the reaction NH2N* → NHN* + H* on Ir(100) | RPBE//rev-vdW-DF2 (remark: not checked against measurements) | reaction energy (each species adsorbed separately) -0.40 eV